DFT results

crystal; system; functional; remark; mean optical permittivity
polar orthorhombic (Pca21) HfO2 with Gd on 3.12% of the cation sites and Nb on 3.12% of the cation sites; stress-free, one quasi-random Hf30GdNbO64 cell; r²SCAN+rVV10; not checked against measurements; 4.78
monoclinic P21/c HfO2 co-doped with Sc (6.25%) and Nb (6.25%) on the cation sublattice; zero external stress, random alloy modelled by one Hf28Sc2Nb2O64 SQS; r²SCAN+rVV10; not checked against measurements; 4.70
monoclinic ZrO2, space group P21/c, doped with erbium (18.8% of cation sites) and containing 4.69% compensating oxygen vacancies; zero external stress, random alloy modelled by one Zr26Er6O61 SQS; DFT-PBEsol; not checked against measurements; 5.02
t-ZrO2 (space group P42/nmc) co-doped with 6.25% La and 3.12% Ti on cation sites plus 1.56% compensating V_O per O site; zero external stress, random alloy modelled by one Zr29La2TiO63 SQS; hybrid DFT (HSE06); "not checked against measurements; the tetragonal cell is distorted, and is tetragonal only on average"; 4.70
12.5 cat.% V-doped tetragonal ZrO2 (P42/nmc) with compensating vacancies on 3.12% of cation sites; zero external stress, random alloy modelled by one Zr27V4O64 SQS; hybrid DFT (HSE06); "not checked against measurements; the tetragonal cell is distorted, and is tetragonal only on average"; 4.75
monoclinic (P21/c) Hf0.5Zr0.5O2 with La on 12.5% of the cation sites and Ta on 12.5% of the cation sites; stress-free, one quasi-random Hf12Zr12La4Ta4O64 cell; DFT (r2SCAN); not checked against measurements; 4.79
monoclinic (P21/c) HfO2 with Sc on 3.12% of the cation sites and Ta on 3.12% of the cation sites; stress-free, one quasi-random Hf30ScTaO64 cell; DFT (LDA); not checked against measurements; 5.02
monoclinic (P21/c) ZrO2 with Mg on 3.12% of the cation sites and Ta on 6.25% of the cation sites; stress-free, one quasi-random Zr29Ta2MgO64 cell; DFT-PBEsol; not checked against measurements; 5.31
monoclinic P21/c HfO2 co-doped with Al (6.25%) and P (6.25%) on the cation sublattice; zero external stress, random alloy modelled by one Hf28Al2P2O64 SQS; hybrid DFT (HSE06); not checked against measurements; 4.08
monoclinic HfO2, space group P21/c, doped with beryllium (6.25% of cation sites) and containing 3.12% compensating oxygen vacancies; zero external stress, random alloy modelled by one Hf30Be2O62 SQS; r²SCAN+rVV10; not checked against measurements; 4.41
tetragonal P42/nmc phase of HfO2 with Sn on 3.12% of the cation sublattice and charge-uncompensated vacancies on 1.56% of the O sublattice; zero external stress, random alloy modelled by one Hf31SnO63 SQS; DFT-PBEsol; "not checked against measurements; the cell is held, and may deform if free"; 5.26
ZrO2 in the tetragonal P42/nmc structure with Be replacing 3.12% of the cations, charge-balanced by vacancies on 1.56% of the O sites; polar-phase (001) in-plane lattice, ε_∥ = +2%, this phase in its lowest-energy epitaxial orientation, single quasirandom Zr31BeO63 supercell; DFT (LDA); "not checked against measurements; the tetragonal cell is distorted, and is tetragonal only on average"; 5.27
polar orthorhombic (Pca2_1) Hf0.5Zr0.5O2, La on 12.5% of cation sites, Ce on 6.25% of cation sites, compensating O vacancies on 3.12% of O sites; zero external stress, random alloy modelled by one Hf13Zr13La4Ce2O62 SQS; r²SCAN+rVV10; "not checked against measurements; the polar phase is strongly distorted"; 4.95
tetragonal P42/nmc HfO2 with Lu and Nb substituting 6.25% and 6.25% of the cations, respectively; zero external stress, random alloy modelled by one Hf28Lu2Nb2O64 SQS; hybrid DFT (HSE06); "not checked against measurements; the tetragonal cell is distorted, and is tetragonal only on average; the cell is held, and may deform if free"; 4.47
polar orthorhombic (Pca21) ZrO2 with Sr on 3.12% of the cation sites and compensating vacancies on 1.56% of the O sites; stress-free, one quasi-random Zr31SrO63 cell; DFT (LDA); not checked against measurements; 5.43
monoclinic HfO2, space group P21/c, doped with strontium (3.12% of cation sites) and containing 1.56% compensating oxygen vacancies; zero external stress, random alloy modelled by one Hf31SrO63 SQS; hybrid DFT (HSE06); not checked against measurements; 4.22